## In4GaN5 in R-3m
r²SCAN results
remark: doubtful
harmonic mean of the directional hole effective masses: 0.617 m0